Calculated properties

| Crystal | Space group | Method | ΔH$_f$ [eV atom⁻¹] |
|---|---|---|---|
| tetragonal Mn$_3$Co | I4/mmm | DFT-r2SCAN | -0.1 |
| monoclinic AgAuZn$_4$ | C2/m | DFT-r2SCAN | -0.1 |
| ScPdGa2 | Cmcm | DFT-r2SCAN | -0.8 |
| tetragonal ordered SrIn$_{0.8}$Al$_{0.2}$ | P4/mmm | DFT-r2SCAN | -0.5 |